Calculated properties

With PET-OMat-S (machine-learned potential), we obtain for a neutral vacant Mo site (Va_Mo) (site 1 of 2) in molybdenum mononitride (space group No. 194) (32-atom supercell, Mo-rich conditions) an E_f of 0.7 eV.
With r2SCAN, we obtain for a neutral C vacancy (site 2 of 3) in Hf4WC5 (space group R-3m) (30-atom cell, from the pure elements) (remark: doubtful: it includes the strain energy of another functional's geometry) an E_f of 1.7 eV.
Calculations on a neutral Al vacancy (site 1 of 2) in ScGaAl2O6 (space group R3) (40-atom cell, from the pure elements) with PBEsol yield an E_f of 12.2 eV.
With SevenNet-l3i5 (machine-learned potential), we obtain for a neutral vacant In site (Va_In) (site 4 of 4) in ordered In0.625Ga0.375N (space group No. 81) (vs. pure elements, 32 atoms/cell) an E_f of 5.9 eV.